Calculated properties

Task: estimate the r²SCAN result for zinc molybdate (ZnMoO$_{4}$) in P$\bar{1}$.
Answer: ε$_{∞}$ (r2SCAN) 3.55

Q: What does r²SCAN give for Al$_{2}$Si$_{2}$O$_{7}$ in C2/c?
A: The ε$_{∞}$ (r2SCAN) is 2.71.

Q: What does r²SCAN give for ordered Bi$_{2}$Te$_{2.5}$S$_{0.5}$ in Cm?
A: The ε$_{∞}$ (r2SCAN) is 22.24.

Task: estimate the r²SCAN result for CuAu-ordered Ga$_{0.5}$Al$_{0.5}$As.
Answer: ε$_{∞}$ (r2SCAN) 9.72

Task: estimate the r²SCAN result for LiRbSe$_{2}$O$_{7}$ in P$\bar{1}$.
Answer: ε$_{∞}$ (r2SCAN) 2.56

Q: What does r²SCAN give for strontium thiocyanate (Sr(SCN)$_{2}$) in C2/c?
A: The ε$_{∞}$ (r2SCAN) is 3.24.

Task: estimate the r²SCAN result for AgCd2AlTe4 in I-42m.
Answer: ε$_{∞}$ (r2SCAN) 7.53

Task: estimate the r²SCAN result for magnesium hafnate (MgHfO$_{3}$) in R$\bar{3}$.
Answer: ε$_{∞}$ (r2SCAN) 3.71

Q: What does r²SCAN give for CuBa$_{2}$O$_{2}$Cl in R$\bar{3}$m?
A: The ε$_{∞}$ (r2SCAN) is 3.50.

Task: estimate the r²SCAN result for Ca$_{5}$Si$_{2}$N$_{6}$ in C2/m.
Answer: ε$_{∞}$ (r2SCAN) 4.73

Task: estimate the r²SCAN result for WSrN$_{3}$ in P1.
Answer: ε$_{∞}$ (r2SCAN) 7.25

Task: estimate the r²SCAN result for KCu2TaSe4 in Ama2.
Answer: ε$_{∞}$ (r2SCAN) 5.32

Task: estimate the r²SCAN result for Cu$_{3}$RbS$_{2}$ in C2/m.
Answer: ε$_{∞}$ (r2SCAN) 7.04

Q: What does r²SCAN give for K$_{2}$GeSe$_{4}$ in P2$_{1}$/c?
A: The ε$_{∞}$ (r2SCAN) is 4.71.

Q: What does r²SCAN give for strontium yttrium oxide (SrY$_{2}$O$_{4}$) in Pnma?
A: The ε$_{∞}$ (r2SCAN) is 3.85.

Task: estimate the r²SCAN result for Ag2MgSiTe4 in I-42m.
Answer: ε$_{∞}$ (r2SCAN) 7.99